Calculations on IrLaPb2 (space group Cmcm) with TM (remark: doubtful: it includes the strain energy of another functional's geometry) yield a formation energy of -0.3 eV/atom. With r²SCAN, we obtain for Fe2Pd7 (space group Fmmm) (without spin polarization) (remark: doubtful: it includes the strain energy of another functional's geometry) an energy relative to the ferromagnetic start of 2131 meV per Fe atom. Calculations on CoNi5 (space group P-62m) (biaxial ε∥ = +1%, (0001) plane) with EAM (force field) yield a volume of 11 Å³/atom. With r²SCAN+rVV10, we obtain for Co3FePt (space group P21/m) a density of states within about 0.2 eV of the Fermi level of 0.724 states/eV per atom, a spin polarisation near the Fermi level of -59.60 % and a largest spin moment on one atom of 3.110 μB.